We ran LDA on NbSn<sub>3</sub>Se<sub>8</sub> [#187] (remark: doubtful: it includes the strain energy of another functional's geometry) and found that its ΔE<sub>f</sub> is -0.3 eV atom⁻¹. When Li<sub>2</sub>VSe<sub>2</sub> [#42] is calculated with PBEsol, the net spin moment is 0.6 μB per atom. We ran PBE on MgZn<sub>4</sub>S<sub>5</sub> [#119] and found that its volume per atom is 21 Å³/atom. When MnRu<sub>3</sub> [#47] is calculated with PBE, the N(E) within ~0.2 eV of E<sub>F</sub> is 1.108 states/eV per atom, the avg. Fermi velocity v<sub>F</sub> is 3.908 10⁵ m/s, the spin polarisation in the vicinity of the Fermi level is 6.24 % and the largest local magnetic moment (spin contribution) is 1.908 μ_B.